[HSE06] CaPt4Ge2(001) [P4_2/mnm], 9.8 Å film: calculated band gap = 0.00 eV
[rev-vdW-DF2] HfNbSnS6 [P312]: calculated band gap = 0.00 eV
[HSE06] Hg2Zn2S3Te(11-20) [P3m1], 8.1 Å film: calculated band gap = 1.82 eV
[PBEsol] ZrAsS(100) [Immm], 7.2 Å film: calculated band gap = 0.00 eV
[HSE06] Ti6NiAs2, (10-10) surface slab, about 12 Å thick (on the ordered crystal's own axes): calculated band gap = 0.00 eV
[optB86b-vdW] Hf2MoGe2 [P4/mbm]: calculated band gap = 0.00 eV
[BEEF-vdW] fluorite-type mercuric fluoride(110), 3.9 Å film: calculated band gap = 1.67 eV
[HSE06] FePt3Ga(100) [C2/c], 6.5 Å film: calculated band gap = 0.00 eV